DFT results

formula	system	theory	remark	defect-induced band shift relative to the Fermi level in cation plane 1 [eV]	defect-induced band shift relative to the Fermi level in cation plane 2 [eV]	defect-induced band shift relative to the Fermi level in cation plane 3 [eV]	defect-induced band shift relative to the Fermi level in cation plane 4 [eV]	defect-induced band shift relative to the Fermi level in cation plane 5 [eV]	defect-induced band shift relative to the Fermi level in cation plane 6 [eV]
a shorted capacitor of polar (Pca21) Hf0.5Zr0.5O2 (001) between V-ended VN(111) electrodes	8 cation planes thick, ordered alloy, rock-salt VN strained to fit the film, abrupt single-domain model, polarization counted from cubic fluorite, polarized from bottom to top, with one O moved from the film's outermost layer into the electrode at the top interface, one per 79 Å², neutral cell, planes counted from the interface that the polarization points away from	r2SCAN+rVV10	not checked against measurements; an electrode reconstructed; the vacancy moved or changed its form; the defect may be spread over several sites	0.00	0.00	0.00	0.01	0.01	0.01
short-circuited Ru(0001)/Pca2_1-HfO<sub>2</sub>(111)/Ru(0001) heterostructure	6 cation planes thick, hcp Ru strained to fit the film, abrupt single-domain model, polarization counted from cubic fluorite, polarized from bottom to top, with one O vacancy just under cation plane 3 from the bottom (by its place in the cubic fluorite), on a site that is fourfold in the bulk, one per 45 Å², neutral cell, planes counted from the interface that the polarization points away from	r2SCAN+rVV10	not checked against measurements	-0.03	-0.05	0.08	-0.08	-0.04	0.00